First-principles data

compound	space group	method	result
Ag1 Br3 K1 Rb1	P2₁/m	r2SCAN+SOC	valence-band spin splitting 0.00 meV; spin-splitting coefficient αVB 0.00 eV Å; SOC-induced conduction-band spin splitting 0.00 meV; linear spin-splitting coefficient of the conduction band 0.00 eV Å
Ca2 Se4 Sn1 Sr1	P2/m	r2SCAN+rVV10	average Bader charge of Sr 1.49 e; average Bader charge of Ca 1.50 e; average Bader charge of Sn 0.96 e; average Bader charge of Se -1.36 e